Computed values

Calculations on the neutral Cs vacancy (VCs) in Cs₂NbOCl₅ [I4mm, tetragonal] (36 atoms/cell) with v2-sregTM yield a calculated largest E_g near the Fermi energy of 2.325 eV and a calculated energy of the lowest unoccupied state relative to the highest occupied state of 0.000 eV.
Calculations on the (101̄0) facet of Mg₃Y₃CuZn₂ [P6̄2m, hexagonal] (slab thickness = 19.2 Å) with HSE06 hybrid DFT yield an electron work function of 3.05 eV.
Calculations on the (110) facet of V₅MoFe₄ [P4/mmm, tetragonal] (slab thickness = 4.1 Å) with r2SCAN meta-GGA (remark: doubtful) yield an electron work function of 4.49 eV.
With Stillinger-Weber (force field), we obtain for the (100) facet of Cd₃Zn₃S₄Se₂ [C2, monoclinic] (slab thickness = 6.0 Å) a surface formation energy of 0.93 J m-2.
Calculations on a neutral Ga-on-Ba antisite in BaAu3Ga2 [P6/mmm] (36-atom cell) with r2SCAN meta-GGA yield a mean outward NN displacement Δr around the defect of 0.025 Å and a largest displacement of a host atom of 0.440 Å.
Calculations on the neutral Hg vacancy (VHg) in Hg₂SO₄ (dimercury sulfate) [P2/c, monoclinic] (28-atom simulation cell, with respect to the elemental phases) with PBEsol+D3 (remark: doubtful: it includes the strain energy of another functional's geometry) yield a defect formation enthalpy ΔH_f of 2.15 eV.
Calculations on ZrMoWO8 [Cc] with DFT (PBEsol) yield an electron effective mass m* of 2.05 m_0.
Calculations on a neutral S interstitial (Sᵢ) in InGaZnO₄ (indium gallium zinc oxide) [R3m, rhombohedral] (28-atom simulation cell, with respect to the elemental phases) with vdW-DF-C09 (remark: doubtful: it includes the strain energy of another functional's geometry) yield a defect formation enthalpy ΔH_f of 3.89 eV.
With r2SCAN+rVV10, we obtain for the (010) facet of ScAlO₃ (scandium orthoaluminate) [P2₁/m, monoclinic] (slab thickness = 9.7 Å) an ionisation energy of 5.65 eV.
Calculations on MgAgCl3 [R-3] with r2SCAN+D3(BJ) yield an average volume per atom of 21.8 Å^3/atom.
With BEEF-vdW, we obtain for Ti3MoRu2 [P4/mmm] (remark: doubtful: it includes the strain energy of another functional's geometry) a formation enthalpy of -0.52 eV atom⁻¹.
Calculations on the neutral Ba vacancy (VBa) in Ba₂TaAs₃ [Cmcm, orthorhombic] (24-atom simulation cell, with respect to the elemental phases) with r2SCAN meta-GGA yield a defect formation enthalpy ΔH_f of 2.52 eV.
Calculations on a sheet of Sn4GeS5Se5 [Cm] (2 layers) with HISS+SOC yield a calculated E_g of 1.27 eV.
With DFT (PBEsol), we obtain for ZrCoCuSi₂ [F222, orthorhombic] an average volume per atom of 13.6 Å^3/atom.
With PET-OMat-S+D3(BJ) (machine-learned potential), we obtain for Hf₂Pt₃S₇Se₃ [Cm, monoclinic] a lowest optical-branch frequency at the BZ center (negative for an imaginary mode) of 32.82 1/cm.
Calculations on CsLiFeS₂ [Cmme, orthorhombic] with r2SCAN meta-GGA yield a total magnetization of the cell of 24 Bohr magnetons and a largest single-site spin moment (m_max) of 3.399 Bohr magnetons.